Computed values

1. disordered RuO2 layer on Ru(0001), with 3.8 OH per nm² (a model of ruthenium's native oxide) versus amorphous SiO2 with 4.1 OH per nm², initial uptake of tricarbonyl(trimethylenemethane)ruthenium after the inhibitor aniline (100 Pa; a layer with a one-molecule gap in each cell wherever it stays), partial pressure of the precursor: 10 Pa: transition-state theory on optB88-vdW//r²SCAN+rVV10 (no better than guessing on published processes) (remark: r2SCAN+rVV10 missed its lab check on sticking probabilities; first steps on ideal surfaces, not a film's selectivity; one patch of a glass that a learned potential made; the limits are for a further step that takes 1 s or no time; the reference surface relaxed to a lower form; the slab has a lower form; this approach missed its lab check on selectivity; uptake on oxidised Ru is rough) lower-bound log₁₀ uptake-rate ratio, oxidised Ru/SiO$_{2}$, at 250 °C -6.1, lower-bound log₁₀ uptake-rate ratio, oxidised Ru/SiO$_{2}$, at 350 °C -5.0, log10 of the oxidized-Ru/SiO$_{2}$ uptake rate ratio, upper limit, at 250 °C -1.9, log10 of the oxidized-Ru/SiO$_{2}$ uptake rate ratio, upper limit, at 350 °C 0.5